DFT-r2SCAN run on Mg4RhGa [I4/mcm] finished: mean net atomic charge of Mg from Bader analysis = 1.35 e, mean net atomic charge of Rh from Bader analysis = -3.44 e, mean net atomic charge of Ga from Bader analysis = -1.95 e
r2SCAN+rVV10 run on K2Ge3Br8 [C2/m, No. 12] finished: mean net atomic charge of K from Bader analysis = 0.85 e, mean net atomic charge of Ge from Bader analysis = 1.02 e, mean net atomic charge of Br from Bader analysis = -0.60 e